Computed values

- alpha-Ga2O3, -1.2% biaxial strain in the (10-10) plane: GFN1-xTB (tight binding) strain energy 1.838 meV per atom, avg. in-plane stress (+ = tension) -2.413 GPa